First-principles data

Task: estimate the DFT-r2SCAN result for CsAgTe$_{3}$ (space group C2/c).
Answer: ΔE$_{f}$ -0.49 eV per atom

Task: estimate the r2SCAN+rVV10 result for KC$_{3}$O$_{4}$N$_{3}$ (space group C2/c).
Answer: ΔE$_{f}$ -0.55 eV per atom

Task: estimate the DFT-r2SCAN result for Li$_{4}$GeO$_{4}$ (space group Cmcm).
Answer: ΔE$_{f}$ -2.15 eV per atom

Q: What does DFT-r2SCAN give for ZnIn$_{2}$SnP$_{4}$ (space group I$\bar{4}$)?
A: The ΔE$_{f}$ is -0.32 eV per atom.